Computed values

When the step along [0001] on the (10-10) surface of Ru (P63/mmc) (unreconstructed, terrace ending in a close pair of planes, one layer high, from the vicinal (4-1-30) surface with terraces 9.4 Å wide, second lowest-energy edge termination in PBEsol, whose least coordinated atom is Ru with 5 neighbours, for the Ru atom with 11 neighbours within 3.15 Å) is calculated with DFT (PBEsol), the z − z<sub>bulk</sub> (z along the outward normal of the vicinal surface) is 0.00 Å, the average bond length change relative to bulk is 0.0 % and the centre of the occupied d band (ε<sub>d</sub> − E<sub>F</sub>) is -3.13 eV.

We ran optB88-vdW//rev-vdW-DF2 on adsorbed SiBrCl<sub>2</sub> on Si-terminated NbSi<sub>2</sub>(10-12) (remark: the same calculation in rev-vdW-DF2 missed its lab check) and found that its ΔE<sub>f</sub> [HCl(g)/SiH<sub>4</sub>(g)/HBr(g)/H<sub>2</sub>(g) reference] is -3.47 eV.

When one N atom replacing one O atom in a-InGaZnO<sub>4</sub> (at an O site originally bonded to Ga at 1.83 Å, In at 2.11 Å, In at 2.18 Å, In at 2.27 Å, Fermi level at the conduction band minimum, against ½N2 and ½O2) is calculated with HSE06 (relaxed in HSE06) (remark: a learned potential made the glass; not checked against measurements, and a related check on crystals missed; one site in one model), the defect formation energy, q = +1 is 5.69 eV, the defect formation energy, q = 0 is 5.08 eV and the defect formation energy, q = -1 is 3.82 eV.

We ran DFT (PBEsol) on rutile TiO<sub>2</sub> ((111) film clamped to the lattice of RuO2, space group Cm) (remark: not checked against measurements; its symmetry isn't settled) and found that its lowest zone-centre optical mode frequency (24-atom cell, LO–TO splitting neglected) is 10 cm⁻¹ and its highest zone-centre optical phonon frequency in the 24-atom cell without LO-TO splitting is 826 cm⁻¹.

We ran PBEsol on HSE06 geometries on Ge on Si's site next to interstitial Si in diamond cubic Si (Fd-3m) (charge +1, spin 1/2, about Cs symmetry, nucleus: Si with 5 Si at 2.35 to 2.47 Å, 2.41 Å from the atom with the most spin, mean of 2 alike) (remark: this charge is never the stable one; the isotropic part lacks core polarization) and found that its ²⁹Si isotropic hf coupling (A<sub>xx</sub> + A<sub>yy</sub> + A<sub>zz</sub>)/3 is -34.0 MHz and its ²⁹Si anisotropic HFCC A<sub>aniso</sub> (A∥ = A<sub>iso</sub> + 2A_aniso) is -2.60 MHz.

We ran B2GP-PLYP-D3(BJ)//ωB97X-D3(BJ) on the gas-phase dissociation MoCl4(PMe3) → MoCl3(PMe3) + Cl (remark: not checked against measurements; a ground state's spin is unsure) and found that its dissociation energy at 0 K is 3.47 eV.

When adsorbed AlH<sub>2</sub>(Me-amd) on the mixed Al/Ni-terminated NiAl(110) surface (Me-amd: N,N'-dimethylacetamidinate) is calculated with optB88-vdW//rev-vdW-DF2 (remark: the same calculation in rev-vdW-DF2 missed its lab check on binding energies), the adsorption free energy in the harmonic approximation at 200 °C and 10 Pa is -0.70 eV, the adsorption free energy in the harmonic approximation at 300 °C and 10 Pa is -0.43 eV and the adsorption free energy in the harmonic approximation at 400 °C and 10 Pa is -0.16 eV.

We ran HSE06 hybrid DFT on vanadium (V, which isn't a vacancy) on Si's site in α-quartz SiO2 (P3221) (net spin 0 μB at charge +1 and 1 μB at charge 0) (remark: such values missed their lab check) and found that its FWHM at 0 K of the luminescence from electron capture by a centre of charge +1 is 0.70 eV and its luminescence band width at 0 K for capture of a hole by the defect with charge 0 is 0.67 eV.

When the etch step *AlF2 + HF(g) → *AlF2-F + H (on 1 N) (HF splitting its H-F bond) on AlN(0001), with three F for every four top Al atoms (1.00 nm² cell) is calculated with RPBE//r²SCAN+rVV10 (remark: not checked against measurements; the polar slab has an unscreened field), the ΔE<sub>ads</sub> prior to reaction (< 0 when bound) is -1.07 eV.

We ran rev-vdW-DF2 on the reaction Rh(CH2CHCH2)2* + H* → Rh(CH2CHCH2)* + CH3CHCH2* on Rh(111) (remark: this method missed its lab check; the saddle is only one stage's, and another may be higher; DFT didn't follow the whole path) and found that its E<sub>a</sub> relative to separately adsorbed reactants is 0.90 eV.

When the reaction Mg* + BBr3(g) → [1 B in Mg's place, with 1 Br adsorbed]* + MgBr2(g) at a top Mg atom (originally bonded to 5 O) on clean MgO(100) surface (1.41 nm² cell) is calculated with HSE06-D3(BJ)//r²SCAN+rVV10 (remark: not checked against measurements), the energy change of the conversion reaction is 0.14 eV.

We ran harmonic transition-state theory on optB88-vdW//rev-vdW-DF2 on the reaction CHCO* + O* → CCO* + OH* on the Cu(111) surface (remark: the same calculation in rev-vdW-DF2 missed its lab check on barriers) and found that its log10 of the forward rate constant in site⁻¹ s⁻¹ at 200 °C and unit coverages is 7.9, its log10 of the forward rate constant in site⁻¹ s⁻¹ at 300 °C and unit coverages is 8.7, its log10 of the forward rate constant in site⁻¹ s⁻¹ at 400 °C and unit coverages is 9.4 and its common logarithm of the rate constant of the back reaction in s⁻¹ per site, at 300 °C and unit coverages is 4.1.